Calculated properties

Formula, Space group, Theory, Remark, Heat of formation [eV/atom], measured
intermetallic W₄Nb, R-3m, PET-OMAD-S (machine-learned potential), -, 0.0, -
molybdenum vanadium carbide (MoVC), P3m1, PET-OMat-S (machine-learned potential), -, -0.4, -
half-Heusler MgAgAs, -, PET-OMAD-S (machine-learned potential), -, -0.2, -
defect chalcopyrite CdGa₂S₄, -, DFT (PBEsol), -, -0.7, -
intermetallic MoRuCo₂, P4/mmm, DFT (PBEsol), -, 0.0, -
Ti2InB, P63/mmc, DFT (PBEsol), -, -0.4, -
InAl₂P₂As, P3m1, DFT (PBEsol), -, -0.4, -
β-PbO₂, -, r2SCAN meta-GGA, -, -1.0, "formation enthalpy -277.4 kJ/mol (plattnerite, 298.15 K)"
ordered Ta₀.₅Nb₀.₅Ir₃, Fm-3m, SCAN, -, -0.8, -
intermetallic Ti₂CuGa, I4/mmm, MACE-MPA-0 (machine-learned potential), -, -0.3, -
half-Heusler TiPdGe, -, DFT (PBEsol), -, -0.7, -
PtCu, P-6m2, PBEsol+SOC, -, -0.1, -
ScInN2, R3m, vdW-DF-C09, doubtful: it includes the strain energy of another functional's geometry, -1.1, -
TlYSe2, I4/mcm, DFT-LDA, doubtful: it includes the strain energy of another functional's geometry, -1.1, -
ordered K₀.₂₅Li₀.₇₅Br, Pm-3m, PBE+D3, -, -1.9, -
ordered Ga₀.₅In₀.₅N, P-4m2, DFT (PBEsol), -, -0.3, -
B19 MoIr, -, revTPSS, doubtful: it includes the strain energy of another functional's geometry, -0.3, -
InB₂N₂P, P3m1, r2SCAN meta-GGA, -, -0.2, -
intermetallic RuIrAgCu, P3m1, DFT (PBEsol), -, 0.2, -
HfZrC2, R-3m, MACE-MPA-0 (machine-learned potential), -, -1.0, -
intermetallic YAuSn, P6₃mc, SevenNet-0 (machine-learned potential), -, -0.9, -
tantalum nitride (TaN), P6₃/mmc, vdW-DF, -, -1.2, "TaN (hexagonal): formation enthalpy -252.5 kJ/mol, or -1.308 eV/atom"
intermetallic TaWMoAl, F-43m, SevenNet-l3i5 (machine-learned potential), -, -0.1, -
intermetallic Ru₂IrNi, P3m1, DFT (PBE), -, 0.0, -